First-principles data

| crystal | symmetry | theory | remark | ΔH_mix relative to BeZnI4 (I222) and BeZnBr4 (I222) [meV atom⁻¹] |
|---|---|---|---|---|
| BeZnIBr3 | P1 | PBEsol+D3(BJ) | doubtful: it includes the strain energy of another functional's geometry | 3.402 |
| BeZnI3Br | P1 | HISS+SOC | doubtful: it includes the strain energy of another functional's geometry | 1.027 |